First-principles data

crystal; symmetry; functional; bulk elastic modulus [GPa]; measured
Zn2SnGe2O8; C2/c, No. 15; DFT-r2SCAN; 149; -
CoThO3; Pnma; r2SCAN+U; 164; -
iron oxyfluoride (FeOF); Pbam, No. 55; r2SCAN+U; 144; -
Sr8Cu4(NO4)(AsO4)7; Pm; DFT-PBEsol; 62; -
pentalithium aluminate (Li5AlO4); Pbca, No. 61; DFT-r2SCAN; 89; -
Lu3TiO6; R-3; r2SCAN+U; 170; -
CsKZnBe2Te4; C2/m; r2SCAN+rVV10; 25; -
Zr6SiSb2; P-6, No. 174; DFT-r2SCAN; 121; -
Sr8Ca7PdO16; Cmcm, No. 63; DFT-r2SCAN; 98; -
Sr3La5Mn4Ta4O24; P1, No. 1; DFT-r2SCAN; 152; -
Co4Ga3Ge; Im-3m; DFT-r2SCAN; 187; -
AlTiAsO6; P321, No. 150; DFT-r2SCAN; 226; -
HgCd3Zn2Te2Se4; P-4m2, No. 115; r2SCAN+rVV10; 54; -
ZrMo3N6; P63/mcm, No. 193; DFT-PBEsol; 305; -
Pd4Zn3Si; P4/mmm, No. 123; DFT-PBEsol; 172; -
TaMo2C3; P63/mmc; DFT-PBEsol; 355; -
neodymium tantalate (NdTaO4); I222, No. 23; DFT-PBEsol; 120; -
nickel orthovanadate (Ni3V2O8); P4332, No. 212; r2SCAN+U; 135; Ni3V2O8 (orthorhombic kagome staircase): bulk modulus 139 GPa (298 K, third-order Birch-Murnaghan fit to 23 GPa, synchrotron X-ray diffraction)
Ca2TaSbO7; P-4m2, No. 115; DFT-r2SCAN; 164; -
Li2MgSiS4; Pmn21, No. 31; DFT-r2SCAN; 45; -
Mg3In2Sn3As8; P-42m; r2SCAN+rVV10; 56; -
Ti3WSiB7; Cmcm, No. 63; DFT-PBEsol; 272; -
W2Re3; P42/mnm, No. 136; DFT-r2SCAN; 355; -
RbBa11Th4Au24Zn8; P6/mmm, No. 191; DFT-r2SCAN; 53; -